First-principles data

| crystal | case | functional | remark | infrared intensity lost (per cell, as that of one line of the same height) [km/mol] |
|---|---|---|---|---|
| alpha-cristobalite SiO2 (101) surface carrying 4.9 × 10¹⁴ single silanols/cm² | loss peak (mostly the O-H stretch of weakly hydrogen-bonded OH bonded to Si) in the infrared difference spectrum (after less before, reacting groups only, field normal to the surface, 20 cm-1 line width) of the step O-MoOCl3* + H2S → O-MoOCl2(SH)* + HCl (earlier: MoOCl4 binds at O-H and loses Cl as HCl), cell area 1.6 nm² | r²SCAN+rVV10 | not checked against measurements; the product may have lower forms | 33 |